First-principles data

r2SCAN run on Nd3S4 (I4/mmm) (remark: 4f moments left out) finished: net magnetic moment μ = 0.00 μB/atom
r2SCAN+U run on AgMn(PO4)2 (C2/m) finished: net magnetic moment μ = 0.00 μB/atom